First-principles data

- a bilayer of H-MoSTe (Te-Mo-S from the bottom) on WSe2 in AbA CbC stacking, sites lettered from the bottom, anions in capitals, strained to a common lattice: rev-vdW-DF2 (remark: not checked against measurements) electrostatic potential of the top vacuum region relative to the bottom one -1343.0 mV, interlayer shear frequency ωS in the rigid-layer model 8.2 cm-1, LB mode frequency (rigid-layer approximation) 24.7 cm-1
- AbA BcB stacking state of parallel-aligned bilayer H-MoTe2, under +1% biaxial strain, stacking listed bottom to top, anions in uppercase: HSE06-D3(BJ) on r²SCAN+rVV10 geometries (remark: not checked against measurements) electrostatic potential of the top vacuum region relative to the bottom one -56.5 mV
- a parallel bilayer of BN in Ab Bc stacking, under a vertical pressure of 0.5 GPa, sites lettered from the bottom, anions in capitals: HSE06-D3(BJ) on r²SCAN+rVV10 geometries (remark: not checked against measurements) electrostatic potential of the top vacuum region relative to the bottom one 123.3 mV
- a bilayer of α-In2Se3-type In2S3 (fourfold side down) in AbBcA BcCaB stacking, sites lettered from the bottom, anions in capitals: HSE06-D3(BJ) on r²SCAN+rVV10 geometries (remark: not checked against measurements; a layer's own planes slip at some shifts, so it may keep its form only by symmetry) electrostatic potential of the top vacuum region relative to the bottom one -3370.9 mV
- a parallel bilayer of MoSe2 in AbA BcB stacking, at -4% biaxial strain, sites lettered from the bottom, anions in capitals: rev-vdW-DF2 (remark: not checked against measurements) electrostatic potential of the top vacuum region relative to the bottom one -37.9 mV, interlayer shear frequency ωS in the rigid-layer model 16.6 cm-1, LB mode frequency (rigid-layer approximation) 28.8 cm-1, VB splitting at K (top two bands) 41 meV, atom-averaged electrostatic potential of the upper layer minus that of the lower layer -34.9 mV
- a parallel bilayer of PtSe2 on ZrS2 midway between AbC AbC and AbC BcA stacking, sites lettered from the bottom, anions in capitals, strained to a common lattice: HSE06-D3(BJ) on r²SCAN+rVV10 geometries (remark: not checked against measurements) electrostatic potential of the top vacuum region relative to the bottom one 15.8 mV
- Janus WSSe monolayer (S-W-Se, Se facing up) on a single MoSe2 layer in AbA BcB registry, stacking order: bottom → top, anions: uppercase, in-plane lattices: strained to match: optB86b-vdW (remark: not checked against measurements) electrostatic potential of the top vacuum region relative to the bottom one 600.4 mV, interlayer shear frequency ωS in the rigid-layer model 17.6 cm-1, LB mode frequency (rigid-layer approximation) 28.4 cm-1
- a bilayer of PtSSe (S-Pt-Se from the bottom) on H-MoTe2 midway between AbA BaC and AbA CbA stacking, sites lettered from the bottom, anions in capitals, strained to a common lattice: HSE06-D3(BJ) on r²SCAN+rVV10 geometries (remark: not checked against measurements) electrostatic potential of the top vacuum region relative to the bottom one 551.7 mV
- bilayer of WSSe (S-W-Se from the bottom) on MoSSe (Se-Mo-S from the bottom) in AbA BaB stacking, stacking order: bottom → top, anions: uppercase, in-plane lattices: strained to match: rev-vdW-DF2 (remark: not checked against measurements) electrostatic potential of the top vacuum region relative to the bottom one 15.7 mV, interlayer shear frequency ωS in the rigid-layer model 17.4 cm-1, LB mode frequency (rigid-layer approximation) 32.3 cm-1
- antiparallel bilayer of PtS2 on HfS2 in AbC CbA stacking, stacking order: bottom → top, anions: uppercase, in-plane lattices: strained to match: optB86b-vdW (remark: not checked against measurements) electrostatic potential of the top vacuum region relative to the bottom one 119.4 mV
- bilayer of α-In2Se3-type Ga2S3 (fourfold side down) midway between AbBcA BaAcB and AbBcA CbBaC stacking, sites labeled bottom to top, uppercase for anions and lowercase for cations: rev-vdW-DF2 (remark: not checked against measurements) electrostatic potential of the top vacuum region relative to the bottom one -2756.3 mV
- an antiparallel bilayer of ZrS2 on H-MoTe2 in AbA CbA stacking, sites lettered from the bottom, anions in capitals, strained to a common lattice: HSE06-D3(BJ) on r²SCAN+rVV10 geometries (remark: not checked against measurements) electrostatic potential of the top vacuum region relative to the bottom one -164.7 mV
- bilayer of H-MoSTe (S-Mo-Te from the bottom) on MoSe2 in AbA BcB stacking, stacking order: bottom → top, anions: uppercase, in-plane lattices: strained to match: HSE06-D3(BJ) on r²SCAN+rVV10 geometries (remark: not checked against measurements) electrostatic potential of the top vacuum region relative to the bottom one 1465.3 mV
- a 5-layer stack of MoS2 in AbA BcB CbC BcB CbC stacking, sites lettered from the bottom, anions in capitals: HSE06-D3(BJ) on r²SCAN+rVV10 geometries (remark: not checked against measurements) electrostatic potential of the top vacuum region relative to the bottom one -51.3 mV, 2D polarization Pz (+z upward, normal to the layers) -0.454 pC/m
- 2 QL α-In2Se3 film (AcBbA BcCaB from bottom to top, four-coordinate sides face to face), 0.5 GPa pressure applied perpendicular to the layers, first letter is the lowest site, anion sites in capitals: rev-vdW-DF2 (remark: not checked against measurements; a layer's own planes slip at some shifts, so it may keep its form only by symmetry) electrostatic potential of the top vacuum region relative to the bottom one -12.7 mV, interlayer shear frequency ωS in the rigid-layer model 13.6 cm-1, LB mode frequency (rigid-layer approximation) 24.1 cm-1, atom-averaged electrostatic potential of the upper layer minus that of the lower layer -13.2 mV
- antiparallel HfS2/H-MoTe2 heterobilayer with AbA AcB stacking (HfS2 on top), stacking order: bottom → top, anions: uppercase, in-plane lattices: strained to match: rev-vdW-DF2 (remark: not checked against measurements; rough, as the gap is nearly or fully closed) electrostatic potential of the top vacuum region relative to the bottom one -299.8 mV
- bilayer of WSSe (S-W-Se from the bottom) in AbA BcB stacking, sites labeled bottom to top, uppercase for anions and lowercase for cations: rev-vdW-DF2 (remark: not checked against measurements) electrostatic potential of the top vacuum region relative to the bottom one 1302.7 mV, interlayer shear frequency ωS in the rigid-layer model 17.1 cm-1, LB mode frequency (rigid-layer approximation) 27.7 cm-1
- an antiparallel bilayer of H-WTe2 on H-MoTe2 in AbA CbC stacking, sites lettered from the bottom, anions in capitals, strained to a common lattice: optB86b-vdW (remark: not checked against measurements) electrostatic potential of the top vacuum region relative to the bottom one 41.0 mV, interlayer shear frequency ωS in the rigid-layer model 8.9 cm-1, LB mode frequency (rigid-layer approximation) 20.8 cm-1
- HfS2 (top)/GaS (bottom) bilayer with antiparallel orientation and AbbA AcB stacking, stacking order: bottom → top, anions: uppercase, in-plane lattices: strained to match: rev-vdW-DF2 (remark: not checked against measurements) electrostatic potential of the top vacuum region relative to the bottom one -115.6 mV
- anti-aligned ZrSe2 bilayer in the AbC AcB registry, under +4% biaxial strain, stacking listed bottom to top, anions in uppercase: rev-vdW-DF2 (remark: not checked against measurements) electrostatic potential of the top vacuum region relative to the bottom one 47.2 mV, interlayer shear frequency ωS in the rigid-layer model 13.6 cm-1, LB mode frequency (rigid-layer approximation) 31.5 cm-1, atom-averaged electrostatic potential of the upper layer minus that of the lower layer 39.1 mV
- untwisted double-layer WS2 with staggered AbA BcB stacking order, sites labeled bottom to top, uppercase for anions and lowercase for cations: rev-vdW-DF2 (remark: not checked against measurements) electrostatic potential of the top vacuum region relative to the bottom one -61.2 mV, interlayer shear frequency ωS in the rigid-layer model 17.6 cm-1, LB mode frequency (rigid-layer approximation) 29.6 cm-1, VB splitting at K (top two bands) 69 meV, atom-averaged electrostatic potential of the upper layer minus that of the lower layer -60.0 mV
- bilayer of H-WSTe (Te-W-S from the bottom) on WSe2 midway between AbA BcB and AbA CaC stacking, stacking order: bottom → top, anions: uppercase, in-plane lattices: strained to match: HSE06-D3(BJ) on r²SCAN+rVV10 geometries (remark: not checked against measurements) electrostatic potential of the top vacuum region relative to the bottom one -1448.0 mV
- bilayer of GaSe-type In2SSe (Se-In-In-S from the bottom) on InSe in AbbA AbbA stacking, stacking order: bottom → top, anions: uppercase, in-plane lattices: strained to match: rev-vdW-DF2 (remark: not checked against measurements) electrostatic potential of the top vacuum region relative to the bottom one -232.5 mV
- AbA BaB-stacked van der Waals heterostructure of monolayer MoSSe (Se-Mo-S, Se side down) on monolayer MoSe2, stacking order: bottom → top, anions: uppercase, in-plane lattices: strained to match: rev-vdW-DF2 (remark: not checked against measurements) electrostatic potential of the top vacuum region relative to the bottom one -739.1 mV, interlayer shear frequency ωS in the rigid-layer model 19.4 cm-1, LB mode frequency (rigid-layer approximation) 32.5 cm-1